Simulation summary

formula	space group	functional	result
Cs2KVF6	R-3m	r²SCAN+U shifted to the HSE06 gap	direct-transition absorption onset at α = 10 × 10⁴ cm⁻¹ 7.52 eV; α_direct at λ = 589 nm 0.00 per μm; theoretical maximum power conversion efficiency of a 0.5 μm thick solar cell from direct absorption 0.1 %
MnHfF6	Fm-3m	r²SCAN+U shifted to the HSE06 gap	direct-transition absorption onset at α = 10 × 10⁴ cm⁻¹ 7.73 eV; α_direct at λ = 589 nm 0.00 per μm; theoretical maximum power conversion efficiency of a 0.5 μm thick solar cell from direct absorption 0.0 %
quadruple perovskite SrCu3Ti4O12	-	r²SCAN shifted to the HSE06 gap	direct-transition absorption onset at α = 10 × 10⁴ cm⁻¹ 3.62 eV; α_direct at λ = 589 nm 0.00 per μm; theoretical maximum power conversion efficiency of a 0.5 μm thick solar cell from direct absorption 1.2 %
Li2NiH5	Cmcm	r²SCAN shifted to the HSE06 gap	direct-transition absorption onset at α = 10 × 10⁴ cm⁻¹ 1.50 eV; theoretical maximum power conversion efficiency of a 0.5 μm thick solar cell from direct absorption 28.5 %
K3HPo	Pm-3m	r²SCAN+rVV10 shifted to the HSE06 gap	direct-transition absorption onset at α = 10 × 10⁴ cm⁻¹ 3.63 eV; α_direct at λ = 589 nm 0.00 per μm; theoretical maximum power conversion efficiency of a 0.5 μm thick solar cell from direct absorption 1.8 %
K2LiCuF6	Fm-3m	r²SCAN shifted to the HSE06 gap	direct-transition absorption onset at α = 10 × 10⁴ cm⁻¹ 4.29 eV; α_direct at λ = 589 nm 0.00 per μm; theoretical maximum power conversion efficiency of a 0.5 μm thick solar cell from direct absorption 0.0 %
Rb2SrPbF6	Fm-3m	r²SCAN shifted to the HSE06 gap+SOC	direct-transition absorption onset at α = 10 × 10⁴ cm⁻¹ 5.62 eV; α_direct at λ = 589 nm 0.00 per μm; theoretical maximum power conversion efficiency of a 0.5 μm thick solar cell from direct absorption 0.0 %
AgGa4S7	Pmn2_1	r²SCAN+rVV10 shifted to the HSE06 gap	direct-transition absorption onset at α = 10 × 10⁴ cm⁻¹ 0.54 eV; theoretical maximum power conversion efficiency of a 0.5 μm thick solar cell from direct absorption 15.1 %
Fe2SiO4	R-3	r²SCAN+U shifted to the HSE06 gap	direct-transition absorption onset at α = 10 × 10⁴ cm⁻¹ 3.69 eV; α_direct at λ = 589 nm 0.00 per μm; theoretical maximum power conversion efficiency of a 0.5 μm thick solar cell from direct absorption 2.5 %
Rb4CaCd3Br12	Im-3m	r²SCAN+rVV10 shifted to the HSE06 gap	direct-transition absorption onset at α = 10 × 10⁴ cm⁻¹ 4.46 eV; α_direct at λ = 589 nm 0.00 per μm; theoretical maximum power conversion efficiency of a 0.5 μm thick solar cell from direct absorption 1.1 %
Fr2RbCoF6	Immm	r²SCAN+U shifted to the HSE06 gap	direct-transition absorption onset at α = 10 × 10⁴ cm⁻¹ 5.25 eV; α_direct at λ = 589 nm 0.00 per μm; theoretical maximum power conversion efficiency of a 0.5 μm thick solar cell from direct absorption 0.0 %
cubic double perovskite Sr2CaWO6	-	r²SCAN shifted to the HSE06 gap	direct-transition absorption onset at α = 10 × 10⁴ cm⁻¹ 4.87 eV; α_direct at λ = 589 nm 0.00 per μm; theoretical maximum power conversion efficiency of a 0.5 μm thick solar cell from direct absorption 0.0 %
ZnSO4	F-43m	r²SCAN shifted to the HSE06 gap	direct-transition absorption onset at α = 10 × 10⁴ cm⁻¹ 7.98 eV; α_direct at λ = 589 nm 0.00 per μm; theoretical maximum power conversion efficiency of a 0.5 μm thick solar cell from direct absorption 0.0 %
RbUO3	Pm-3m	r²SCAN+U shifted to the HSE06 gap	direct-transition absorption onset at α = 10 × 10⁴ cm⁻¹ 4.96 eV; α_direct at λ = 589 nm 0.00 per μm; theoretical maximum power conversion efficiency of a 0.5 μm thick solar cell from direct absorption 0.0 %
Pb2MgWO6	Fm-3m	r²SCAN shifted to the HSE06 gap+SOC	direct-transition absorption onset at α = 10 × 10⁴ cm⁻¹ 4.14 eV; α_direct at λ = 589 nm 0.00 per μm; theoretical maximum power conversion efficiency of a 0.5 μm thick solar cell from direct absorption 0.7 %
Cs6MgBr8	Fm-3m	r²SCAN+rVV10 shifted to the HSE06 gap	direct-transition absorption onset at α = 10 × 10⁴ cm⁻¹ 6.30 eV; α_direct at λ = 589 nm 0.00 per μm; theoretical maximum power conversion efficiency of a 0.5 μm thick solar cell from direct absorption 0.0 %
CaPaF6	Fm-3m	r²SCAN shifted to the HSE06 gap	direct-transition absorption onset at α = 10 × 10⁴ cm⁻¹ 5.61 eV; α_direct at λ = 589 nm 0.00 per μm; theoretical maximum power conversion efficiency of a 0.5 μm thick solar cell from direct absorption 0.0 %
Cs2KAsCl6	Fm-3m	r²SCAN+rVV10 shifted to the HSE06 gap	direct-transition absorption onset at α = 10 × 10⁴ cm⁻¹ 4.45 eV; α_direct at λ = 589 nm 0.00 per μm; theoretical maximum power conversion efficiency of a 0.5 μm thick solar cell from direct absorption 0.0 %
Ra2LuPaO6	Fm-3m	r²SCAN shifted to the HSE06 gap	direct-transition absorption onset at α = 10 × 10⁴ cm⁻¹ 6.27 eV; α_direct at λ = 589 nm 0.00 per μm; theoretical maximum power conversion efficiency of a 0.5 μm thick solar cell from direct absorption 0.0 %
Sr3CdIrO6	R-3c	r²SCAN shifted to the HSE06 gap	direct-transition absorption onset at α = 10 × 10⁴ cm⁻¹ 1.48 eV; theoretical maximum power conversion efficiency of a 0.5 μm thick solar cell from direct absorption 19.6 %
cubic K2SiF6	Fm-3m	r²SCAN shifted to the HSE06 gap	direct-transition absorption onset at α = 10 × 10⁴ cm⁻¹ 10.98 eV; α_direct at λ = 589 nm 0.00 per μm; theoretical maximum power conversion efficiency of a 0.5 μm thick solar cell from direct absorption 0.0 %
Ba6HfO8	Fm-3m	r²SCAN shifted to the HSE06 gap	direct-transition absorption onset at α = 10 × 10⁴ cm⁻¹ 4.67 eV; α_direct at λ = 589 nm 0.00 per μm; theoretical maximum power conversion efficiency of a 0.5 μm thick solar cell from direct absorption 0.1 %
BaSrMgTeO6	F-43m	r²SCAN shifted to the HSE06 gap	direct-transition absorption onset at α = 10 × 10⁴ cm⁻¹ 5.95 eV; α_direct at λ = 589 nm 0.00 per μm; theoretical maximum power conversion efficiency of a 0.5 μm thick solar cell from direct absorption 0.0 %
C24H20FeN10O2	P-1	r²SCAN+rVV10 shifted to the HSE06 gap	direct-transition absorption onset at α = 10 × 10⁴ cm⁻¹ 1.92 eV; theoretical maximum power conversion efficiency of a 0.5 μm thick solar cell from direct absorption 10.2 %